At the HSE06 + one-dimensional multiphonon theory level, a Lu-for-Hf substitution paired with a Lu-for-Hf substitution in m-HfO2 (net magnetization 1 μB (q = -1), 0 μB (q = -2), metastable geometry for q = -1) (remark: one charge is never the lowest (negative U); the pair isn't bound at some charges; the host also self-traps holes; from an extrapolated curve; near or past the s-wave limit, so it only shows fast capture; such values missed their lab check badly, and real capture can be far faster) shows a direct multiphonon capture cross-section at 300 K (hole capture at charge -2) of 3e-12 cm², a direct multiphonon capture cross-section at 150 K (hole capture at charge -2) of 5.9e-12 cm², a direct multiphonon capture cross-section at 450 K (hole capture at charge -2) of 2e-12 cm², a direct multiphonon capture coefficient at 300 K (hole capture at charge -2) of 2e-05 cm³/s and an activation energy of the capture cross-section near 300 K (hole capture at charge -2) of -0.03 eV.

According to r2SCAN meta-GGA, a N-for-Se substitution in 2H-WSe2 (2H polytype, at the measured lattice, charge -1, C3v symmetry, local vibrational mode: the 2nd highest of 3, mainly a stretch of W-N, degenerate) has a harmonic wavenumber of 573 cm-1 and a harmonic wavenumber (¹⁵N in place of ¹⁴N at the defect's N) of 554 cm-1.

At the RPBE//r2SCAN+rVV10 level, the etch step (*Ge)2(*GeI)GeI + Br(g) → (*Ge)2GeIBr + *GeI• (Br• breaking the Ge-Ge dimer bond) on (2×1)-reconstructed Ge(100) carrying one I on every dimer atom (1.28 nm² supercell) (remark: r2SCAN+rVV10 missed its lab check on barriers; its electronic state is in doubt; semilocal DFT tends to lower or remove radicals' barriers; the etchant has already bound at the start; the saddle may be that of another motion; without the halogen atom's spin-orbit coupling) shows a transition-state energy (relative to the separated reactants) of 0.29 eV.

According to RPBE//rev-vdW-DF2, the transfer of one hydrogen atom from H2O* to the surface, leaving OH*, on Ir(111) initially covered with 1.9 Cp rings/nm² (supercell area of 1.61 nm²) (remark: not checked against measurements; the layer rearranges into a lower form than its reference; the layer has a lower arrangement that the search missed) has a reaction energy (each species adsorbed separately) of 0.19 eV.